Computed values

When Tb$_{3}$GaO$_{6}$(110) surface (Cmc2$_{1}$, no. 36) is calculated with DFT-r2SCAN (remark: 4f levels left out), the ionisation energy is 5.54 eV.
When Ga$_{5}$As$_{3}$S$_{3}$(010) surface (Cm, no. 8) is calculated with r²SCAN+rVV10, the ionisation energy is 5.89 eV.